At the r²SCAN level, tetragonal LaPd2Ge2 (I4/mmm) shows a density of states at the Fermi energy of 0.52 per eV per atom. According to r²SCAN, monoclinic EuLu2F8 (C2/m) has an average partial charge on europium by Bader partitioning of 1.74 e, an average partial charge on lutetium by Bader partitioning of 2.37 e and an average partial charge on fluorine by Bader partitioning of -0.81 e.